Br-exchanged Si(100)-(2×1):H (one H per dimer atom) with 3.4 H per nm² converted to Br, 1.18 nm^2 surface supercell
functional: r2SCAN+rVV10
remark: from a provisional projection
mean ICOHP of the intact Si–Si back bonds before modification, for surface Si bonded to 1 Br of the added atoms: -5.35 eV
⟨ICOHP⟩ of intact Si–Si backbonds, after modification, surface Si with 1 added Br: -5.33 eV